{"compound": "Ti5Si3", "space_group": "P6_3/mcm, No. 193", "system": "B_i migration", "method": "PBEsol on rescaled r2SCAN geometries", "remark": "not checked against measurements", "classical energy barrier to three-dimensional migration (no ZPE) [eV]": 3.30, "energy barrier to diffusion in 3D with zero-point vibrational energy from r2SCAN [eV]": 3.27}
{"compound": "C replacing O, plus added H, near the interface of an amorphous HfO2 layer on amorphous InGaZn4O7", "system": "3.7 Å into the a-InGaZn4O7 from interface 1", "method": "r2SCAN", "remark": "one site in one model; one charge is only metastable; the passivant doesn't stay bonded at the defect; includes a wider rearrangement of the stack; an unsure charge correction; the same calculation in HSE06 missed its lab check", "E(+5/+4) − EV, with EV of amorphous InGaZn4O7 [eV]": 3.21}
{"compound": "amorphous In-Ga mixed oxide with a molar In-to-Ga ratio of 2:1", "system": "O atom (bonded to 2 In and 1 Ga; 2.49 Å from the defect) at interstitial H (charge -1; as H on metal; nearest metals In at 1.7 Å, Ga at 2.6 Å, In at 2.8 Å, In at 3.0 Å and In at 3.4 Å)", "method": "HSE06 on r2SCAN geometries", "remark": "such values missed their lab check; a learned potential made the glass; usually not the lowest form at this charge; includes a lasting rearrangement of the glass", "¹⁷O quadrupole coupling C_Q (eQV_zz/h) [MHz]": 6.52}
{"compound": "initially bare α-Al2O3(1-102), after replacing 4.1 O per nm² by 2 Br each", "system": "removal of one surface atom as AlBr3(g), 1.22 nm² cell", "method": "HSE06//r2SCAN+rVV10", "remark": "not checked against measurements; a rebuilt layer, which a real surface needn't reach; an upper bound", "E_removal (easiest site found, any ligands from the surface) [eV]": 2.00}
{"compound": "clean GaN(10-10)", "system": "F atom (bonded to Si, and to Ga of the surface; F-Si 1.76 Å, F-surface Ga 2.04 Å) of intact adsorbed SiF4, adsorbed at an areal density of 1.01/nm²", "method": "r2SCAN on r2SCAN+rVV10 geometries", "remark": "partly dissociated, with a bond stretched by over 18%", "F Bader charge (ground state) [e]": -0.84, "Bader charge on F in the core-hole state, including the charge of the hole [e]": -0.06, "gain in QTAIM electron population of the adsorbate due to the core hole (exaggerates the charge transfer)": 0.19}
{"compound": "boundary diffusion of Ti in fcc Cu along the Σ11 (113)[1-10] symmetric tilt boundary", "method": "PBEsol", "remark": "the same calculation in r2SCAN missed its lab check", "energy of the segregated solute minus that at its most stable site in bulk Cu [eV]": -0.18}
{"compound": "AlN", "system": "Zr–Hf complex (Zr_Al–Hf_Al), charge -1, spin 1/2, about Cs symmetry, nucleus: Al with 4 N at 1.87 to 1.89 Å, 2.82 Å from the atom with the most spin, mean of 2 alike", "method": "DD-PBE0 on HSE06 geometries", "remark": "the isotropic part lacks core polarization", "isotropic component of the aluminum-27 hyperfine interaction [MHz]": 0.70, "²⁷Al anisotropic hyperfine constant b (A∥ = a + 2b) [MHz]": 2.35}
{"compound": "CdI2-type ZnBr2 on SnSe2 in antiparallel AbC BaC stacking", "system": "stacking order: bottom → top, anions: uppercase, in-plane lattices: strained to match", "method": "r2SCAN+rVV10", "remark": "not checked against measurements", "energy measured from that of the AbC AcB stacking sequence [meV per unit cell]": 1.84, "interlayer separation measured between the facing planes of atoms [Å]": 3.268, "dipole potential step (upper vacuum relative to lower vacuum) [mV]": 88.9, "interlayer breathing frequency ωLB in the rigid-layer model [cm⁻¹]": 26.4, "transferred electron density Δn (bottom layer → top layer) [×10¹² cm⁻²]": -2.46}
{"compound": "cobalt interstitial in amorphous Hf2Si2O5N2", "system": "q = +2, mean over supercells", "method": "DD-PBE0 on r2SCAN geometries", "remark": "not checked against measurements; a learned potential made the glass", "ΔE‡ for 10 Å migration from the lowest-energy site [eV]": 2.43}
{"compound": "surface reaction cyclo[CH(O)CH2CH2CHCHCH2CH2CH](ads) → cyclo[CCH(O)CH2CH2CHCHCH2CH2](ads) + H(ads) on Ir(100)", "method": "harmonic transition-state theory on rev-vdW-DF2", "remark": "this method missed its lab check on barriers; no saddle was found on the path", "200 °C forward rate constant, log10(k/s⁻¹)": 13.0, "300 °C forward rate constant, log10(k/s⁻¹)": 13.1, "400 °C forward rate constant, log10(k/s⁻¹)": 13.1, "log10 kb (s⁻¹ per site, unit coverages) at 300 °C": 3.7}
{"compound": "amorphous In-Ga mixed oxide with a molar In-to-Ga ratio of 1:2", "system": "O atom (bonded to 1 In and 2 Ga at 1.82 to 2.12 Å), sample 3, generated by quenching, no defect introduced", "method": "r2SCAN", "remark": "such values missed their lab check; a learned potential made the glass", "¹⁷O quadrupole coupling C_Q (eQV_zz/h) [MHz]": 4.01, "quadrupolar asymmetry parameter ηQ": 0.67}
{"compound": "m-HfO2", "system": "N–Ca complex (N_O–Ca_Hf), S = 1/2 center of charge 0 and roughly C1 symmetry, on the O site coordinated by 3 Hf at 2.08 Å on average", "method": "r2SCAN on HSE06 geometries", "sum of Ca atomic spin populations [electrons]": 0.03, "sum of Hf atomic spin populations [electrons]": 0.00, "sum of N atomic spin populations [electrons]": 0.70, "sum of O atomic spin populations [electrons]": 0.27}
{"compound": "HfSiO4", "space_group": "I41/amd", "system": "La on Hf's site next to interstitial H, charge -1, spin 1/2, about C1 symmetry, nucleus: Si with 4 O at 1.62 to 1.64 Å, 1.87 Å from the atom with the most spin", "method": "HSE06", "remark": "this charge is never the stable one; the isotropic part lacks core polarization", "isotropic ²⁹Si hyperfine parameter A_iso [MHz]": 29.6, "anisotropic ²⁹Si hyperfine constant b (A∥ = a + 2b) [MHz]": -1.48}
{"compound": "aqueous-phase reaction Al(NH2)2(NH3)-NHAl(NH2)2(NH3) + H2O2 breaking the Al-N bond but not the O-O bond of H2O2 (cluster model of AlN)", "system": "3 extra explicit H2O, [etchant] = 1 M, incoming ligand coordinates to the metal first", "method": "ωB97M-V/SMD//B3LYP-D4", "remark": "this method missed its lab check; includes the metal's uptake of water; the metal may hold too few waters; forms with a further bridge, which can be much lower, were left out", "electronic energy of the reactant complex relative to the isolated reactants [kJ/mol]": -327.0, "Eel(TS1, Al-O formation) − Eel(separated reactants) [kJ/mol]": -289.2, "electronic energy ΔE of the intact-bond intermediate with a new non-aqua ligand on the metal, measured from the isolated reactants [kJ/mol]": -336.0, "relative electronic energy of TS2 (Al-N scission, separated reactants as zero) [kJ/mol]": -281.6, "electronic energy change from the isolated reactants to the product complex [kJ/mol]": -333.0}
{"compound": "OH-terminated α-cristobalite SiO2(101) bearing 4.9 single Si–OH groups per square nanometer", "system": "C atom (in a molecule with no bond to the surface; bonded to H, 2 C and Hf; one of 10 alike) of intact adsorbed HfCp2Me2, adsorbed at an areal density of 0.61/nm²", "method": "PBEsol ΔSCF on r2SCAN+rVV10 geometries", "remark": "not checked against measurements", "core-level C 1s binding-energy shift (relative to C bonded to H, 2 C and Hf in gaseous HfCp2Me2) [eV]": -0.41}
{"compound": "a-In–Ga–Zn–O with cation ratio In:Ga:Zn = 3:2:1", "system": "O atom (bonded to 2 In and 1 Ga at 1.86 to 2.12 Å), sample 7, generated by quenching, no defect introduced", "method": "r2SCAN", "remark": "such values missed their lab check; a learned potential made the glass", "¹⁷O quadrupole coupling C_Q (eQV_zz/h) [MHz]": 5.88, "quadrupolar asymmetry parameter ηQ": 0.36}